Computed values

formula & space group & method & result \\
\hline
GdBiOSe2 & No. 129 & r²SCAN+rVV10 & separation of the two highest valence bands in the VBM spin channel 0.00 eV \\
Ca4Pd2AgAu & No. 166 & DFT (r2SCAN) & electronic density of states N(EF) with SO coupling 0.48 per eV per atom \\
C8H6N2O & No. 14 & r²SCAN+rVV10 & splitting of the top two valence bands 0.00 eV \\
SrCo2P4 & I4/mmm & DFT (r2SCAN) & Sr 4d partial density of states at the Fermi level per eV per Sr atom 0.24; Co 3d partial density of states at the Fermi level per eV per Co atom 0.81; P 3p partial density of states at the Fermi level per eV per P atom 0.22 \\
TaSeS & No. 160 & r²SCAN+rVV10 & reflectance trough wavelength 670 nm; R_min at the reflectivity dip 27 % \\
Sc4Ag3Au & P4/mmm & DFT (r2SCAN) & average atomic basin volume of scandium from Bader analysis 11.8 Å^3; average atomic basin volume of silver from Bader analysis 27.4 Å^3; average atomic basin volume of gold from Bader analysis 28.7 Å^3 \\
Ba6Au2Al & No. 71 & DFT (r2SCAN) & electronic density of states N(EF) with SO coupling 0.79 per eV per atom \\
C16H15N3O2 & No. 9 & r²SCAN+rVV10 & calculated electronic band gap 2.80 eV \\